Computed values

GaHg2AgO4 [I-42m, tetragonal] by SevenNet-0 (machine-learned potential) → bulk modulus K 92 GPa